{"formula": "Ca3MgGe8O20", "sg": "Pm", "xc": "HSE", "remark": "doubtful: it includes the strain energy of another functional's geometry", "excess enthalpy over a mechanical mixture of Pbam CaGe2O5 and Pbam MgGe2O5 [meV atom⁻¹]": 4.467}
{"formula": "cubic CaSiO3 perovskite", "case": "lead substituting for calcium, 12.5% Pb doping", "xc": "mTASK", "theoretical widest gap in the density of states around EF [eV]": 6.473, "theoretical E_LUMO − E_HOMO [eV]": 6.473}
{"formula": "Cu2SnTe3", "sg": "Cm", "case": "Zn substituting for Cu, 1 in 10", "xc": "HSE", "remark": "doubtful: it includes the strain energy of another functional's geometry", "substitutional energy [eV]": 0.0}
{"formula": "Tl3NbO4", "sg": "Imm2", "case": "Cd substituting for Tl (3-fold site), 1 in 12", "xc": "HSE", "theoretical widest gap in the density of states around EF [eV]": 1.689, "theoretical E_LUMO − E_HOMO [eV]": 1.279, "total spin moment per cell [μ_B]": 1, "largest on-site spin moment [μ_B]": 0.125}
{"formula": "MgYPd4Sn2", "sg": "R-3m", "xc": "r²SCAN", "average volume per atom [Å3/atom]": 18}
{"formula": "Ni2Se3(0001) surface", "sg": "R-3c", "case": "7.8 Å thick film", "xc": "GGA-PBEsol", "density of states N(E) averaged over approximately EF ± 0.4 eV [states/eV per atom]": 0.694}
{"formula": "Hf3Te2", "sg": "I4/mmm", "case": "magnesium substituting for hafnium (13-fold site), 1 of 15 replaced", "xc": "HSE", "density of states N(E) averaged over approximately EF ± 0.4 eV [states/eV per atom]": 0.406}
{"formula": "Mn2FeNi(1 0 0) surface", "sg": "I-4m2", "case": "5.2 Å thick film", "xc": "r²SCAN", "density of states N(E) averaged over approximately EF ± 0.2 eV [states/eV per atom]": 0.648, "electron spin polarization in an energy window around EF [%]": -49.27, "largest on-site spin moment [μ_B]": 4.174}